Computed values

Compound & Case & Method & Remark & Result \\
\hline
amorphous 3:2:1 indium-gallium-zinc oxide & O atom (bonded to 1 In and 2 Ga; to 2 In and 2 Ga without the defect; 2.50 Å from the defect) at interstitial H (charge -1; as a hydroxyl; nearest metals In at 2.6 Å, Ga at 2.6 Å, In at 2.6 Å, In at 2.6 Å and Ga at 2.9 Å) & LAK on r2SCAN geometries & such values missed their lab check; a learned potential made the glass; it may ionize in a larger cell; metals trap two of the electrons, and in HSE06 such forms are almost never as stable as charge +1 & ¹⁷O NMR quadrupolar coupling parameter C_Q 4.81 MHz \\
gallium zinc oxide (amorphous, 2 Ga per 1 Zn) & O atom (bonded to 3 Ga; 2.82 Å from the defect) at an O vacancy holding one H (charge -1; as H on metal; the missing O was bonded to 2 Ga and 1 Zn; nearest metals Ga at 1.6 Å, Zn at 1.8 Å, Ga at 3.1 Å, Zn at 3.4 Å and Ga at 3.5 Å) & LAK on r2SCAN geometries & such values missed their lab check; a learned potential made the glass; metals trap two of the electrons & ¹⁷O NMR quadrupolar coupling parameter C_Q 4.34 MHz \\
amorphous 3:1:1 indium-gallium-zinc oxide & O atom (bonded to 3 In and 1 Zn; 2.66 Å from the defect) at an O vacancy (charge +2; the missing O was bonded to 4 In; nearest metals In at 2.2 Å, In at 2.5 Å, In at 2.6 Å, In at 2.7 Å and In at 3.1 Å) & HSE06 on r2SCAN geometries & such values missed their lab check; a learned potential made the glass; the sign means little, as η is near 1 & ¹⁷O NMR quadrupolar coupling parameter C_Q -3.53 MHz \\
indium gallium oxide (amorphous, 1 In per 5 Ga) & O atom (bonded to 1 In and 2 Ga; 2.98 Å from the defect) at interstitial H (charge +1; as a hydroxyl; nearest metals Ga at 2.4 Å, Ga at 2.5 Å, Ga at 2.9 Å, In at 3.0 Å and Ga at 3.1 Å) & DFT-r2SCAN & such values missed their lab check; a learned potential made the glass; includes a lasting rearrangement of the glass & ¹⁷O NMR quadrupolar coupling parameter C_Q 4.72 MHz; quadrupolar asymmetry parameter ηQ 0.30 \\
amorphous In-Ga-Zn oxide (In:Ga:Zn = 2:1:3) & O atom (bonded to 4 Zn; 3.44 Å from the defect) at interstitial H (charge +1; as a hydroxyl; nearest metals Zn at 2.4 Å, In at 2.7 Å, In at 2.7 Å, Zn at 2.9 Å and Zn at 3.0 Å) & LAK on r2SCAN geometries & such values missed their lab check; a learned potential made the glass & ¹⁷O NMR quadrupolar coupling parameter C_Q -2.28 MHz \\
indium gallium oxide (amorphous, 1 In per 1 Ga) & O atom (of a hydroxyl; neighbours In at 2.14 Å (which has 5 O), In at 2.19 Å (5 O), In at 2.34 Å (5 O); H at 1.020 Å; 1.02 Å from the defect) at interstitial H (charge -1; as a hydroxyl; nearest metals Ga at 2.5 Å, In at 2.5 Å, In at 2.7 Å, In at 2.7 Å and In at 2.8 Å) & DFT-r2SCAN & such values missed their lab check; a learned potential made the glass; it may ionize in a larger cell; metals trap two of the electrons, and in HSE06 such forms are almost never as stable as charge +1; includes a lasting rearrangement of the glass; the sign means little, as η is near 1 & ¹⁷O NMR quadrupolar coupling parameter C_Q -3.15 MHz; quadrupolar asymmetry parameter ηQ 0.94 \\
indium zinc oxide (amorphous, 5 In per 1 Zn) & O atom (bonded to 2 In and 2 Zn; 2.70 Å from the defect) at interstitial H (charge -1; as a hydroxyl; nearest metals Zn at 2.5 Å, Zn at 2.6 Å, In at 2.7 Å, In at 2.7 Å and In at 2.8 Å) & DFT-r2SCAN & such values missed their lab check; a learned potential made the glass; it may ionize in a larger cell; metals trap two of the electrons, and in HSE06 such forms are almost never as stable as charge +1 & ¹⁷O NMR quadrupolar coupling parameter C_Q -1.70 MHz; quadrupolar asymmetry parameter ηQ 0.21 \\
amorphous 10:1:1 indium-gallium-zinc oxide & O atom (bonded to 3 In at 2.05 to 2.19 Å), defect-free, quenched sample 6 & r2SCAN with semicore states & such values missed their lab check; a learned potential made the glass & ¹⁷O NMR quadrupolar coupling parameter C_Q 3.40 MHz \\
amorphous 5:1:3 indium-gallium-zinc oxide & O atom (bonded to 4 In; to 3 In without the defect; 3.42 Å from the defect) at an O vacancy holding one H (charge -1; as H on metal; the missing O was bonded to 4 In; nearest metals In at 1.7 Å, In at 1.8 Å, In at 2.2 Å, In at 2.4 Å and Zn at 3.2 Å) & DFT-r2SCAN & such values missed their lab check; a learned potential made the glass; it may ionize in a larger cell; metals trap two of the electrons, and in HSE06 such forms are almost never as stable as charge +1 & ¹⁷O NMR quadrupolar coupling parameter C_Q 3.03 MHz; quadrupolar asymmetry parameter ηQ 0.82 \\
amorphous form of In2O3 & O atom (bonded to 3 In at 2.11 to 2.19 Å) (the lower in coupling of 2 such), defect-free, quenched sample 7 & r2SCAN with semicore states & such values missed their lab check; a learned potential made the glass; the sign means little, as η is near 1 & ¹⁷O NMR quadrupolar coupling parameter C_Q 1.96 MHz \\
amorphous 3:1:2 indium-gallium-zinc oxide & O atom (bonded to 2 In and 2 Zn; 2.97 Å from the defect) at an O vacancy holding one H (charge -1; as H on metal; the missing O was bonded to 3 In and 1 Ga; nearest metals In at 2.0 Å, Ga at 2.1 Å, In at 2.2 Å, In at 2.2 Å and Zn at 3.3 Å) & HSE06 on r2SCAN geometries & such values missed their lab check; a learned potential made the glass; it may ionize in a larger cell; metals trap two of the electrons, and in HSE06 such forms are almost never as stable as charge +1 & ¹⁷O NMR quadrupolar coupling parameter C_Q 2.57 MHz \\
amorphous In-Ga-Zn oxide (In:Ga:Zn = 2:3:1) & O atom (bonded to 2 In and 2 Ga; 3.75 Å from the defect) at an O vacancy holding one H (charge -1; as H on metal; the missing O was bonded to 1 In and 2 Ga; nearest metals In at 1.8 Å, Ga at 1.8 Å, Ga at 2.4 Å, Zn at 2.8 Å and In at 2.9 Å) & LAK on r2SCAN geometries & such values missed their lab check; a learned potential made the glass; metals trap two of the electrons, and in HSE06 such forms are almost never as stable as charge +1 & ¹⁷O NMR quadrupolar coupling parameter C_Q 3.70 MHz \\
amorphous Ga2O3 & O atom (bonded to 3 Ga; 3.36 Å from the defect) at interstitial H (charge -1; as a hydroxyl; nearest metals Ga at 2.5 Å, Ga at 2.5 Å, Ga at 2.7 Å, Ga at 3.2 Å and Ga at 3.2 Å) & HSE06 on r2SCAN geometries & such values missed their lab check; a learned potential made the glass; metals trap two of the electrons & ¹⁷O NMR quadrupolar coupling parameter C_Q 6.45 MHz \\
amorphous In-Ga oxide (In:Ga = 2:1) & O atom (bonded to 2 In and 1 Ga; 3.18 Å from the defect) at interstitial H (charge -1; as H on metal; nearest metals In at 1.8 Å, In at 2.3 Å, Ga at 2.5 Å, In at 3.2 Å and Ga at 3.5 Å) & DFT-r2SCAN & such values missed their lab check; a learned potential made the glass; usually not the lowest form at this charge & ¹⁷O NMR quadrupolar coupling parameter C_Q 4.50 MHz; quadrupolar asymmetry parameter ηQ 0.44 \\
gallium zinc oxide (amorphous, 5 Ga per 1 Zn) & O atom (bonded to 3 Ga; 3.68 Å from the defect) at interstitial H (charge -1; as a hydroxyl; nearest metals Zn at 2.5 Å, Ga at 2.5 Å, Ga at 2.5 Å, Ga at 2.6 Å and Ga at 2.8 Å) & HSE06 on r2SCAN geometries & such values missed their lab check; a learned potential made the glass; metals trap two of the electrons; includes a lasting rearrangement of the glass & ¹⁷O NMR quadrupolar coupling parameter C_Q 5.86 MHz \\
amorphous 1:3:6 indium-gallium-zinc oxide & O atom (bonded to 4 Zn at 1.94 to 2.02 Å), defect-free, quenched sample 7 & r2SCAN with semicore states & such values missed their lab check; a learned potential made the glass & ¹⁷O NMR quadrupolar coupling parameter C_Q 2.29 MHz \\
amorphous In-Zn oxide (In:Zn = 1:5) & O atom (bonded to 1 In and 3 Zn; 3.36 Å from the defect) at an O vacancy (charge 0; the missing O was bonded to 2 In and 2 Zn; nearest metals In at 1.5 Å, Zn at 2.0 Å, In at 2.5 Å, Zn at 2.5 Å and Zn at 3.3 Å) & DFT-r2SCAN & such values missed their lab check; a learned potential made the glass; includes a lasting rearrangement of the glass & ¹⁷O NMR quadrupolar coupling parameter C_Q -1.78 MHz; quadrupolar asymmetry parameter ηQ 0.51 \\
indium zinc oxide (amorphous, 1 In per 2 Zn) & O atom (bonded to 1 In and 3 Zn; 3.67 Å from the defect) at an O vacancy holding one H (charge +1; as H on metal; the missing O was bonded to 1 In and 3 Zn; nearest metals Zn at 1.9 Å, Zn at 1.9 Å, In at 2.4 Å, Zn at 2.8 Å and In at 3.0 Å) & DFT-r2SCAN & such values missed their lab check; a learned potential made the glass; includes a lasting rearrangement of the glass & ¹⁷O NMR quadrupolar coupling parameter C_Q 2.29 MHz; quadrupolar asymmetry parameter ηQ 0.29 \\
amorphous In-Ga oxide (In:Ga = 1:2) & O atom (bonded to 3 Ga at 1.82 to 2.01 Å), defect-free, quenched sample 5 & LAK on r2SCAN geometries & such values missed their lab check; a learned potential made the glass & ¹⁷O NMR quadrupolar coupling parameter C_Q 4.20 MHz \\
indium gallium oxide (amorphous, 3 In per 1 Ga) & O atom (bonded to 2 In and 1 Ga; 3.00 Å from the defect) at interstitial H (charge -1; as H on metal; nearest metals In at 1.7 Å, In at 2.1 Å, In at 2.9 Å, Ga at 3.0 Å and In at 3.6 Å) & LAK on r2SCAN geometries & such values missed their lab check; a learned potential made the glass; usually not the lowest form at this charge; includes a lasting rearrangement of the glass & ¹⁷O NMR quadrupolar coupling parameter C_Q 4.54 MHz \\
amorphous Ga-Zn oxide (Ga:Zn = 1:5) & O atom (bonded to 4 Zn; 3.83 Å from the defect) at interstitial H (charge -1; as H on metal; nearest metals Zn at 1.6 Å, Zn at 1.7 Å, Zn at 3.1 Å, Zn at 3.5 Å and Ga at 3.5 Å) & LAK on r2SCAN geometries & such values missed their lab check; a learned potential made the glass; usually not the lowest form at this charge; includes a lasting rearrangement of the glass; the sign means little, as η is near 1 & ¹⁷O NMR quadrupolar coupling parameter C_Q 2.27 MHz \\
gallium zinc oxide (amorphous, 1 Ga per 1 Zn) & O atom (bonded to 2 Ga and 2 Zn at 1.92 to 2.14 Å) (the lower in coupling of 2 such), defect-free, quenched sample 4 & r2SCAN with semicore states & such values missed their lab check; a learned potential made the glass & ¹⁷O NMR quadrupolar coupling parameter C_Q 1.63 MHz \\
gallium zinc oxide (amorphous, 1 Ga per 2 Zn) & O atom (bonded to 1 Ga and 3 Zn; 2.91 Å from the defect) at interstitial H (charge -1; as a hydroxyl; nearest metals Zn at 2.2 Å, Zn at 2.4 Å, Zn at 2.5 Å, Zn at 2.6 Å and Zn at 2.7 Å) & HSE06 on r2SCAN geometries & such values missed their lab check; a learned potential made the glass; metals trap two of the electrons, and in HSE06 such forms are almost never as stable as charge +1; includes a lasting rearrangement of the glass & ¹⁷O NMR quadrupolar coupling parameter C_Q -2.80 MHz \\
indium zinc oxide (amorphous, 1 In per 1 Zn) & O atom (bonded to 2 In and 2 Zn; 3.84 Å from the defect) (the lower in coupling of 2 such) at an O vacancy holding two H (charge +2; as one H on metal and a hydroxyl; the missing O was bonded to 3 In; nearest metals In at 1.9 Å, In at 2.3 Å, In at 2.7 Å, Zn at 3.3 Å and Zn at 3.4 Å) & LAK on r2SCAN geometries & such values missed their lab check; a learned potential made the glass; includes a lasting rearrangement of the glass & ¹⁷O NMR quadrupolar coupling parameter C_Q -1.28 MHz \\